DFT results

Compound & Space group & Case & Theory & Remark & Result & experimental value \\
\hline
trigonal strontium iron gallium oxide (Sr3Fe2GaO9) & P-3m1 & neutral Sr vacancy defect (site 1 of 2), 45-atom simulation cell & MS0 & - & electronic density of states near the Fermi level (within about 0.4 eV) 0.161 states/eV per atom; degree of spin polarisation around E_F -11.99 %; cell spin magnetic moment 19 Bohr magnetons; maximum atom-resolved spin moment 2.559 Bohr magnetons & - \\
monoclinic In2 O7 Si2 & C2/m & Rh dopant on a Si site, 1/6 substitution & HSE & - & calculated widest gap in the density of states around E_F 2.588 eV; calculated highest occupied to lowest unoccupied eigenvalue gap 2.588 eV; cell spin magnetic moment 1 Bohr magnetons; maximum atom-resolved spin moment 0.602 Bohr magnetons & - \\
tetragonal Sc-Hf-Ag compound ScHfAg4 & P4/mmm & neutral Sc vacancy defect, 24-atom simulation cell & GGA-PBEsol & - & electronic density of states near the Fermi level (within about 0.4 eV) 0.534 states/eV per atom & - \\
tetragonal Ni-Ag-Al compound Ni4AgAl5 & P4/mmm & neutral Ni-on-Ag antisite, 40-atom simulation cell & BLYP & - & electronic density of states near the Fermi level (within about 0.4 eV) 0.362 states/eV per atom & - \\
orthorhombic La-Ga-Al compound La3Ga3Al8 & Immm & Hg dopant on a Ga site (10-fold site), 1/9 substitution & HSE & - & electronic density of states near the Fermi level (within about 0.4 eV) 0.266 states/eV per atom & - \\
chalcopyrite ZnSnP2 & - & Mo dopant on a Zn site, 1/8 substitution & SevenNet-l3i5 (machine-learned potential) & - & substitution energy 0.83 eV & - \\
CuHgInTe3 & Cm & neutral Cu interstitial, 36-atom cell & HSE & - & calculated widest gap in the density of states around E_F 0.339 eV; calculated highest occupied to lowest unoccupied eigenvalue gap 0.000 eV & - \\
CaIn2SnBi2 & Pmc21 & (110) surface, 4.2 Å film & HSE & doubtful: it includes the strain energy of another functional's geometry & surface energy per unit area 0.37 J/m² & - \\
rutile VO2 & P42/mnm & - & PBEsol+SOC & - & electronic density of states near the Fermi level (within about 0.4 eV) 0.552 states/eV per atom; maximum atom-resolved spin moment 1.028 Bohr magnetons; largest single-atom μ_orb (magnitude) 0.023 Bohr magnetons & - \\
LaYGa2 & P4/mmm & (110) surface, 20.5 Å film & r2SCAN+SOC & doubtful: it includes the strain energy of another functional's geometry & surface energy per unit area 1.00 J/m² & - \\
Sr2CaRuO6 & P21/c & Ir substituting for Ru, 1 in 4 & HSE & doubtful: it includes the strain energy of another functional's geometry & substitution energy 0.29 eV & - \\
trigonal Mn1 O6 Sb2 (11-20) surface & P-31m & 10.4 Å slab & HSE & - & maximum atom-resolved spin moment 4.480 Bohr magnetons & - \\
tetragonal cesium strontium chloride (CsSrCl3) & P4/mbm & (100) surface plane, 15.5 Å slab & HSE12s & - & calculated electronic band gap 6.02 eV & - \\
tetragonal As1 La8 Si5 & I-4 & neutral Xe at an interstitial site, 28-atom simulation cell & r²SCAN & - & maximum atomic displacement in the host lattice 3.297 Å & - \\
orthorhombic La-Ru-Au compound La5Ru2Au & Fmmm & neutral Ru vacancy defect, 32-atom simulation cell & r²SCAN & - & average outward movement of the atoms coordinating the defect site 0.086 Å; maximum atomic displacement in the host lattice 0.188 Å & - \\
orthorhombic Ag-Ni-Rh-Au compound Ag6Ni2RhAu3 & Cmmm & - & GGA-PBEsol & - & v_L (polycrystal) 3.993 km/s; transverse sound velocity v_t of the polycrystalline aggregate 1.767 km/s; Debye temperature Θ_D from the average sound velocity 238.4 K & - \\
monoclinic magnesium cadmium sulfide (Mg5CdS6) & C2/m & (010) surface plane, 5.5 Å slab & r2SCAN+rVV10+SOC & doubtful: it includes the strain energy of another functional's geometry & surface energy per unit area 1.29 J/m² & - \\
Ba2CaPt7B2 & C2/m & neutral B vacancy, 36-atom cell, from the pure elements & HSE & doubtful: it includes the strain energy of another functional's geometry & E_f 1.50 eV & - \\
tetragonal Ga1 Ge2 Sb1 & I-42d & - & v2-sregTM & - & electronic density of states near the Fermi level (within about 0.2 eV) 0.015 states/eV per atom & - \\
rhombohedral Au-Cu compound AuCu (11-20) surface & R-3m & 12.7 Å slab & r²SCAN & - & electronic density of states near the Fermi level (within about 0.2 eV) 0.315 states/eV per atom & - \\
Nb2Mo2S5Se3 & P1 & Sb substituting for Se (site 1 of 3), 1 in 6 & r2SCAN+D3(BJ) & - & cell length a 3.292 Å; lattice parameter b 5.709 Å; lattice parameter c 13.04 Å; ⟨d_NN⟩ (dopant site, 3-fold coordination) 2.825 Å; relative variation of the volume per atom 0.695 % & - \\
triclinic vanadium silver oxide (V2AgO6) & P-1 & - & PBEsol+SOC & - & net magnetic moment μ 0.11 Bohr magnetons per atom & - \\
orthorhombic ordered W3Se0.5S1.5 & Amm2 & - & HISS & - & electronic density of states near the Fermi level (within about 0.4 eV) 0.575 states/eV per atom & - \\
tetragonal Hf-Ti-Zr-Ga compound HfTiZr4Ga4 & P4/m & - & BLYP & doubtful: it includes the strain energy of another functional's geometry & mixing energy relative to HfZr2Ga2 and TiZr2Ga2 in the P4/mbm structure 3.921 meV per atom & - \\
hexagonal Fe-Co-Ni compound FeCo3Ni3 & P63/m & - & PBEsol+DMFT & - & highest long-lived on-site d-electron moment in the paramagnetic (PM) phase 2.373 Bohr magnetons; highest instantaneous on-site magnetic moment of the d electrons 2.665 Bohr magnetons & - \\
tetragonal titanium tantalum niobium carbide (Ti2TaNbC4) & P4mm & (110) surface plane, 6.6 Å slab & HSE & - & calculated electronic band gap 0.00 eV & - \\
trigonal Bi2 S2 Sb4 Te7 & P3m1 & neutral Sb vacancy defect (site 3 of 4), 45-atom host supercell, chemical potentials taken from the elemental phases & HSE06+D3(BJ) & doubtful: it includes the strain energy of another functional's geometry & E_f 1.78 eV & - \\
tetragonal Ba-Mg-Zn compound Ba3Mg2Zn & P4/mmm & Ga dopant on a Zn site, 1/4 substitution & rev-vdW-DF2 & - & electronic density of states near the Fermi level (within about 0.4 eV) 0.910 states/eV per atom & - \\
hexagonal platinum telluride (Pt2Te) & P63/mmc & (10-11) surface plane, 12.6 Å slab & GGA-PBEsol & - & surface energy per unit area 1.22 J/m² & - \\
tetragonal Ti-Mn-Ga compound TiMnGa4 & P4/mmm & Hf dopant on a Ti site, 1/4 substitution & r²SCAN & - & cell length a 4.391 Å; lattice parameter c 5.394 Å; ⟨d_NN⟩ (dopant site, 10-fold coordination) 2.691 Å; relative variation of the volume per atom 2.043 % & - \\
orthorhombic indium gallium sulfide (InGaS3) & Cmc21 & two-dimensional (2D) nanosheet, 2L & HLE17 & - & CBM depth below vacuum 5.98 eV & - \\
monoclinic vanadium oxide (V2O5) & C2/m & N dopant on an O site (3-fold site), 1/20 substitution & r2SCANh & - & calculated widest gap in the density of states around E_F 2.478 eV; calculated highest occupied to lowest unoccupied eigenvalue gap 2.478 eV; cell spin magnetic moment 1 Bohr magnetons; maximum atom-resolved spin moment 0.715 Bohr magnetons & undoped V2O5 (Pmmn): band gap 2.34 eV \\